When Np₃ScNa₄N₈ (space group C2/m, monoclinic) is calculated with r2SCAN, the net μ_spin (SOC) is 1.78 μB per formula unit. When PtY₃Si₃ (space group Imm2, orthorhombic) is calculated with r2SCAN, the net μ_spin (SOC) is 0.16 μB per formula unit. When GaAc₃Si₃ (space group Imm2, orthorhombic) is calculated with r2SCAN, the net μ_spin (SOC) is 0.99 μB per formula unit. We ran r2SCAN on Sn₄RhNi₃Ca₂ (space group P4̄m2, tetragonal) and found that its net μ_spin (SOC) is 0.39 μB per formula unit. When Sn₄IrNi₃Sr₂ (space group P4̄m2, tetragonal) is calculated with r2SCAN, the net μ_spin (SOC) is 0.51 μB per formula unit. When Mn₅CuTe₈ (space group F4̄3m, cubic) is calculated with r²SCAN+rVV10, the net μ_spin (SOC) is 20.11 μB per formula unit. When La₄CTe (space group C2/c, monoclinic) is calculated with r2SCAN, the net μ_spin (SOC) is 1.00 μB per formula unit. When WV₄Hf (space group F4̄3m, cubic) is calculated with r2SCAN, the net μ_spin (SOC) is 0.21 μB per formula unit.